Calculated properties

Within rev-vdW-DF2, an antiparallel bilayer of GaSe-type AlSe on HfSe2 midway between AbC AccA and AbC BaaB stacking (site order bottom to top, uppercase = anion, coherently strained layers) (remark: not checked against measurements; sensitive to the choice of valence shells) is found to have an energy relative to AbC AccA stacking of 20.25 meV per unit cell and an interlayer spacing between the facing atomic planes of 3.275 Å.